Computed values

1. O vacancy near the interface of SiO2 on Si0.75Ge0.25(001) strained to Si, 0.9 Å into the Si0.75Ge0.25 from interface 1, total charge +1, reaction: Si-H-Si → Si-Si + H on a nearby anion: HSE06 + transition-state theory with a kT/h prefactor (remark: one path at one site in one model; not checked against measurements) log10 of the ZPE-corrected forward rate constant in s⁻¹ at 125 °C -8.7, log10 of the ZPE-corrected forward rate constant in s⁻¹ at 400 °C 0.4, log10 of the reverse-reaction rate per second with zero-point vibrational energy correction, 125 °C 2.4, log10 of the reverse-reaction rate per second with zero-point vibrational energy correction, 400 °C 6.9
2. Si DB with three O nearest neighbours near the interface of SiO2/4H-SiC, polar faces, 4.6 Å into the amorphous SiO2 from interface 1, the Si face, (0001), of 4H-SiC against SiO2, total charge 0, reaction: Si-H → bare Si + H on a nearby anion: r2SCAN + transition-state theory with a kT/h prefactor (remark: one path at one site in one model; the same calculation in HSE06 missed its lab check) log10 of the ZPE-corrected forward rate constant in s⁻¹ at 125 °C -32.2, log10 of the ZPE-corrected forward rate constant in s⁻¹ at 400 °C -13.5, log10 of the reverse-reaction rate per second with zero-point vibrational energy correction, 125 °C -1.1, log10 of the reverse-reaction rate per second with zero-point vibrational energy correction, 400 °C 4.9
3. a regular Si-Si bond near the interface of SiO2 on Si(001) (model 2), 1.9 Å into the Si from interface 1, total charge 0, reaction: Si-Si + H2O → Si-OH + H-Si: r2SCAN + transition-state theory with a kT/h prefactor (remark: one path at one site in one model; not checked against measurements) log10 of the ZPE-corrected forward rate constant in s⁻¹ at 125 °C -7.1, log10 of the ZPE-corrected forward rate constant in s⁻¹ at 400 °C 1.3, log10 of the reverse-reaction rate per second with zero-point vibrational energy correction, 125 °C -14.0, log10 of the reverse-reaction rate per second with zero-point vibrational energy correction, 400 °C -2.8
4. threefold-coordinated N with a dangling bond (bonded to three Ga) near Si3N4/GaN interfaces on polar GaN faces, 0.8 Å into the GaN from interface 2, the N face, (000-1), of GaN against Si3N4, total charge 0, reaction: N-H → bare N + H on a nearby anion: HISS + transition-state theory with a kT/h prefactor (remark: one path at one site in one model; not checked against measurements) log10 of the ZPE-corrected forward rate constant in s⁻¹ at 125 °C 2.2, log10 of the ZPE-corrected forward rate constant in s⁻¹ at 400 °C 6.8, log10 of the reverse-reaction rate per second with zero-point vibrational energy correction, 125 °C 4.0, log10 of the reverse-reaction rate per second with zero-point vibrational energy correction, 400 °C 7.9